Simulation summary

| formula | symmetry | system | functional | result |
|---|---|---|---|---|
| MoP2(100) surface | Cmc2_1, #36 | 6.2 Å film | r²SCAN+rVV10 | surface energy σ 2.67 J/m^2 |
| Co5Ge3 | P6_3/mcm, #193 | - | r2SCAN meta-GGA | density of electronic states g(E) within roughly 0.4 eV on either side of the Fermi level 0.652 states/eV per atom; DOS spin polarization near EF -50.11 %; maximum atom-resolved spin moment 1.256 μB |